[r²SCAN+rVV10//rev-vdW-DF2] the reaction CH3C(CH)CH3* → CH3C(C)CH3* + H* on Si-terminated Mo5Si3(110) (remark: the same calculation in rev-vdW-DF2 missed its lab check): E_a from the adsorbed reactant = 0.80 eV
[r²SCAN on HSE06 geometries] C in Fd-3m, Al on C's site next to O on C's site, charge -2, spin 1/2, about C1 symmetry, nucleus: O with 1 C at 1.29 Å and 1 Al at 1.64 Å, part of the defect, 1.88 Å from the atom with the most spin: nuclear quadrupole coupling constant of ¹⁷O = -9.86 MHz, net unpaired spin inside the atomic Voronoi polyhedron = 0.107 electrons